Computed values

Compound  Space group  System  Method  Remark  Result
amorphous mixed oxide of indium, gallium and zinc in the atomic proportions 10:1:1  -  In atom (bonded to 5 O; 3.14 Å from the defect) at interstitial H (charge +1; as a hydroxyl; nearest metals In at 2.7 Å, In at 2.7 Å, In at 2.9 Å, Zn at 3.1 Å and In at 3.1 Å)  r2SCAN  not checked against measurements; a learned potential made the glass; without the cell's charged background, about 0.2 eV higher per unit of positive charge; with the core hole its sign may differ  initial-state indium 1s core-electron binding energy minus its mean value in the film without defects -0.13 eV; initial-state In 1s core-level binding energy shift relative to the same atom in the defect-free structure -0.10 eV
the reaction CH3NHCH2CH2N(CH3)CH3* → CH3N(CH3)CH2CH2NCH3* + H* on Al-terminated Ni2Al3(10-11)  -  -  RPBE//rev-vdW-DF2  -  Ea from the adsorbed reactant 0.76 eV; Ea,app (from the gas-phase reactant) 0.26 eV
hydrogen loss from adsorbed cyclo[CH2CH2CH2CH2CH2] forming cyclo[CH2CH2CH2CH2CH]* and H* on Al/Cu-terminated θ-CuAl2(101)  -  -  r²SCAN+rVV10//rev-vdW-DF2  the same calculation in rev-vdW-DF2 missed its lab check  Ea from the adsorbed reactant 1.39 eV; Ea,app (from the gas-phase reactant) 1.01 eV
amorphous mixed oxide of indium, gallium and zinc in the atomic proportions 3:2:1  -  In atom (bonded to 6 O; to 5 O without the defect; 2.69 Å from the defect) at interstitial H (charge +1; as a hydroxyl; nearest metals Ga at 2.4 Å, Zn at 2.7 Å, In at 2.7 Å, Ga at 2.8 Å and In at 3.2 Å)  HSE06 on r²SCAN geometries  such values missed their lab check, which had only other elements; a learned potential made the glass  C_Q(¹¹⁵In) 300 MHz
amorphous Ga-Zn oxide (Ga:Zn = 2:1)  -  Ga atom (neighbours O at 1.87, 1.88, 1.99 and 2.00 Å; H at 1.63 Å; nearest metal Ga at 2.89 Å; 1.63 Å from the defect) at an O vacancy holding one H (charge -1; as H on metal; the missing O was bonded to 2 Ga and 1 Zn; nearest metals Zn at 1.8 Å, Ga at 1.8 Å, Ga at 2.4 Å, Ga at 3.0 Å and Ga at 3.2 Å)  LAK on r²SCAN geometries  such values missed their lab check; a learned potential made the glass; it may ionize in a larger cell; metals trap two of the electrons  ⁷¹Ga quadrupolar coupling constant C_Q -7.8 MHz; asymmetry parameter of the nuclear quadrupole interaction 0.40
NH2 on CN/Ir(111) at a precoverage of 6.8 CN/nm²  -  supercell area of 1.03 nm²  r²SCAN+rVV10//rev-vdW-DF2  the same calculation in rev-vdW-DF2 missed its lab check on clean surfaces; the search may have missed a lower arrangement of the layer  formation energy with NH3(g) and H2(g) as reference states -0.53 eV; adsorption energy relative to that on the clean surface (positive = destabilized) 0.08 eV
Si3Ge (P-4m2) with Sb on 1.56% of the Ge sites (1.9×10²⁰ cm⁻³)  -  ordered alloy, periodic array of neutral dopants, at the undoped r2SCAN lattice, no spin-orbit coupling  r2SCAN  the same calculation in HSE06 missed its lab check  calculated host band gap change from the same number of free electrons alone (jellium countercharge, no dopant atoms) 0.001 eV
Sb2Te3  -  tellurium recoil atom, tetradymite structure, PKA bonded to 3 Sb, 140-atom supercell at 0 K, r2SCAN+rVV10 lattice, recoil about 3° off a bond axis, pointing away from that neighbour, 86° from the nearest bond direction, 122° from the c axis, impact parameter 1.2 Å with the Te atom 3.7 Å ahead  r²SCAN molecular dynamics  -  max. KE of any other atom (E_PKA = 6.91 eV) 1.8 eV; max. KE of any other atom (E_PKA = 8.29 eV) 2.4 eV; max. KE of any other atom (E_PKA = 9.95 eV) 3.2 eV; max. KE of any other atom (E_PKA = 10.9 eV) 3.6 eV; max. KE of any other atom (E_PKA = 11.9 eV) 4.1 eV
wurtzite AlN  P63mc  Be on Al's site next to Ca on Al's site, charge -1, spin 1/2, about C1 symmetry, nucleus: Al with 4 N at 1.86 to 1.90 Å, 1.9 Å from the atom with the most spin  HSE06  the isotropic part lacks core polarization  ²⁷Al isotropic hyperfine coupling constant -27.5 MHz; ²⁷Al anisotropic hyperfine constant b (A∥ = a + 2b) 0.72 MHz
BH3* → BH2* + H* on Mo(110) already carrying 2.7 × 10¹⁴ N(CH3)2/cm²  -  supercell area of 1.12 nm²  harmonic transition-state theory on optB88-vdW//rev-vdW-DF2  the same calculation in rev-vdW-DF2 missed its lab check on clean surfaces' barriers; any barrier to entering the layer is left out  log10 of the reactive sticking probability at 300 °C, assuming no blocking by the layer 0.0
NbAl3  I4/mmm  sulfur interstitial, in equilibrium with S2 at 1 bar, compound phases excluded  RPBE on rescaled r²SCAN geometries  not checked against measurements  log10 of the sulfur solubility (atoms per host atom) at 100 °C -48.7; log10 of the sulfur solubility (atoms per host atom) at 400 °C -29.3; log10 of the sulfur solubility (atoms per host atom) at 800 °C -20.3
zinc blende AlAs  -  silicon–vacancy defect pair (Si(Al)–Va(As)), charge 0, atom: As with 3 Al at 2.45 to 2.47 Å and 1 Si at 2.46 Å, 2.5 Å from the defect  HSE06 ΔSCF on r²SCAN geometries  such values missed their lab check; one k-point can split like atoms by about 0.3 eV  As 3d core-level shift (CLS) referenced to the ideal bulk crystal 0.00 eV
aqueous-phase [Au(C3H4N2)2(H2O)2]3+  -  square planar, singlet, ligand bound by 2 ring N, protonated at ring N ×2; ligand, in any protonation state: imidazole  B3LYP-D4/C-PCM with no outer waters  -  maximum harmonic frequency ω_max 3722 cm-1
a shorted capacitor of wurtzite Al0.67Sc0.33N (0001) between Ti-ended TiN(111) electrodes  -  8 cation planes thick, ordered alloy with zigzag chains of the rarer cation, rock-salt TiN strained to fit the film, abrupt single-domain model, with Hf in place of all the outermost cations at its top interface, polarized away from the top interface, planes counted from the interface that the polarization points away from  r²SCAN+rVV10  not checked against measurements; the electrode is strained by up to 5.6%  mean net Bader charge on the cations of cation layer 7 2.22 e; mean net Bader charge on the cations of cation layer 8 1.74 e
HfZrO4  Cmmm  Cd on Zr's site  r²SCAN with HSE06 band edges  may be too deep; the host's gap may be too narrow; the carriers probably lie mostly on the host's atoms  trap level Et − Ev (-2/-1) 0.84 eV; trap depth Ec − Et (-2/-1) 4.46 eV
ZrB2  P6/mmm  F trapped at a vacancy of B, F next to 3 Zr and 4 B  r2SCAN  -  nearest F–Zr separation 2.05 angstrom; nearest F–B separation 2.36 angstrom; distance from F to the nearest ideal B lattice site (vacant) 1.05 angstrom
excess oxygen atom in a-Ni60Nb40  -  avg. across cells  r²SCAN on a learned potential's geometries  an unconverged hop may be higher; a learned potential made the glass  mean hop length along the easiest spanning path 1.5 angstrom
clean Ru(0001) surface  -  band of the symmetric W-F stretch of F bonded to Ru and W (one mode per cell) at the reacting site before the step WF4* → WF3* + F* (earlier: WF6 dissociates at its bond to F, then the fragment gives F to the face), 1.0 nm² surface cell  r²SCAN+rVV10  not checked against measurements  infrared intensity per cell for polarization perpendicular to the surface 1.6 km/mol
aqueous W–N bond scission via acid hydrolysis with H3O⁺ in a WO2(OH)-NHWO2OH cluster representing the oxidized surface of tungsten nitride  -  hydrolysis reaction, 3 additional explicit waters, etchant concentration 1 mol/L  r²SCAN-D4/SMD//B3LYP-D4  this method missed its lab check; the change with temperature is unreliable; the metal has fewer neighbors than in many solids, so may react far more easily than its film; the metal may hold too few waters; ωB97M-V's barriers on metals are below measured ones; forms with a further bridge, which can be much lower, were left out  log10 k (Eyring, per bond, k in s⁻¹, 80 °C, 1 M etchant) 7.3; log10 k (Eyring, per bond, k in s⁻¹, 160 °C, 1 M etchant) 8.3
Ir in place of one Cu atom 3.7 Å below the Cu(110) surface  -  -  rev-vdW-DF2  -  vertical position of Ir above the clean surface's outermost atoms -3.73 angstrom; distance of Ir from the ideal lattice position 0.01 angstrom; Ir–Cu NN distance 2.57 angstrom; QTAIM charge of Ir -0.56 e; maximum relaxation distance of any host atom 0.05 angstrom
β-Si3N4(0001) covered with NH2 (6.0 nm⁻²) and NH (6.0 nm⁻²)  -  band of the twist of NH2 bonded to Hf and Si (mixed with the rock of NH2 bonded to Hf and Si; the lower in wavenumber of 2 such; one mode per cell) at the reacting site before the step N-HfCl2(NH2)* + NH3 → N-HfCl(NH2)2* + HCl (earlier: HfCl4 binds at N-H and loses Cl as HCl, then NH3 replaces the grafted group's Cl with NH2, releasing HCl), 1.5 nm² surface cell  PBEsol  not checked against measurements; rough, from few k-points  IIR per cell (in-plane, x + y) 46 km/mol
amorphous In-Ga-Zn oxide (In:Ga:Zn = 4:1:1)  -  O atom (bonded to 2 In and 1 Ga; 3.40 Å from the defect) at an O vacancy (charge +2; the missing O was bonded to 3 In; nearest metals In at 2.3 Å, In at 2.4 Å, In at 2.8 Å, In at 3.6 Å and In at 3.6 Å)  r2SCAN  such values missed their lab check; a learned potential made the glass; includes a lasting rearrangement of the glass  C_Q (e²qQ/h) of ¹⁷O 4.11 MHz; asymmetry parameter of the nuclear quadrupole interaction 0.86
IrSi  Pnma  Br bound to the Si vacancy, Br with 6 Ir and 4 Si neighbors, incl. vacancy formation, μ_Br from HBr with H2 released, μ_Si from pure Si  r²SCAN+rVV10 on rescaled r²SCAN geometries  not checked against measurements  solution energy E_sol excluding zero-point energy 4.46 eV; solution energy E_sol with r²SCAN ZPE 4.46 eV
bare Rh(111)  -  ordered monolayer of the phosphonic acid C11H25O3P (R-PO(OH)2 → RPO3H* + ½ H2, R = undecyl), 4.02 molecules per nm², 1 per cell  rev-vdW-DF2  -  number of gauche defects in the tails 0 per cell; mean number of adsorbate–substrate bonds 2 per molecule; average O–Rh bond length (molecule–surface) 2.12 angstrom